Calculated properties

CdGa2Te4 (R-3m) / r2SCAN+D3(BJ) / E_form -0.36 eV atom⁻¹
orthorhombic Ga3AlP2Sb2 (Pmm2, #25) / DFT (r2SCAN) / E_form -0.33 eV atom⁻¹
tetragonal Ba2MgSe2I2 (I4/mmm, #139) / DFT (PBEsol) / E_form -1.82 eV atom⁻¹
tetragonal Pt4Cu (I4/mmm, #139) / BEEF-vdW / E_form -0.05 eV atom⁻¹
WAlS3O (P-1) / DFT (PBEsol) / E_form -0.91 eV atom⁻¹
orthorhombic V3Ir5 (Amm2, #38) / DFT (PBEsol) / E_form -0.50 eV atom⁻¹
spinel CdIn2O4 (Fd-3m, #227) / PBEsol+D3(BJ) / E_form -1.56 eV atom⁻¹
monoclinic PbSnSeTe (P21/m, #11) / DFT-LDA / E_form -0.37 eV atom⁻¹
NbMo3C2N2 (P-3m1) / DFT (r2SCAN) / E_form -0.43 eV atom⁻¹
tetragonal CoRu3Pd4Si4 (I-42m, #121) / AM05 (remark: doubtful: it includes the strain energy of another functional's geometry) / E_form -0.41 eV atom⁻¹
SrCaRu2Ge2 (P4mm) / DFT (PBEsol) / E_form -0.51 eV atom⁻¹
BaSrTiSe4 (P21/m) / WC (remark: doubtful: it includes the strain energy of another functional's geometry) / E_form -1.65 eV atom⁻¹
CsSr2SbO (P4/mmm) / hybrid DFT (HSE06) / E_form -1.35 eV atom⁻¹
monoclinic Al2B2PAs3 (Cm, #8) / hybrid DFT (HSE06) / E_form -0.18 eV atom⁻¹
orthorhombic NbRuIrCo (Pmmm, #47) / DFT-LDA / E_form -0.36 eV atom⁻¹
rhombohedral PbBi2ZrO6 (R3, #146) / MACE-MPA-0 (machine-learned potential) / E_form -1.92 eV atom⁻¹